Computed values

Sr₂Cu₃InGe₄ (P4̄m2), substitutional mercury impurity at the indium site (Hg_In), 1-in-4 replacement by HSE06 hybrid DFT → energy of substitution 0.45 eV
IrRh₂In₃, thin (010)-oriented layer, ~13 Å thick ({110} of the parent cubic lattice), outermost In replaced by Ga by SG4 → work function 4.68 eV
CaIn₂O₄ (Cmcm) by PBE0-1/3 → cell volume per atom 12.5 Å³ per atom
Cu₂Ge (P4/nmm), (001)-oriented surface, 11.9 Å thick by DFT-LDA → work function 4.90 eV